Simulation summary

Calculations on gamma-TiCu [P4/nmm] with DFT (PBEsol) (remark: doubtful: it includes the strain energy of another functional's geometry) yield an energy relative to the CuPt-type phase of -255.9 meV atom⁻¹.